Calculated properties

Compound	Symmetry	Case	Functional	γ_surf [J m⁻²]
Zn7Ge(SH)16	C2	(201) surface	DFT-r2SCAN	0.24